HSE06 run on Ge2STe (space group Pmc21), sheet, 4 layers (remark: doubtful) finished: electron affinity χ = 3.33 eV
r2SCAN+SOC run on In2GaP2Sb (space group Cm), (010) surface, 4.2 Å film finished: electron affinity χ = 3.53 eV